{"formula": "Y at the bcc Mo Σ5 (210)[001] symmetric tilt GB", "case": "solute on the Mo site 2.3 Å away from the interface plane, boundary area of 0.89 nm² per solute atom", "xc": "r2SCAN meta-GGA", "remark": "this method missed its lab check", "dopant or impurity segregation energy, bulk Mo substitutional site as zero (negative if trapped) [eV]": -0.60}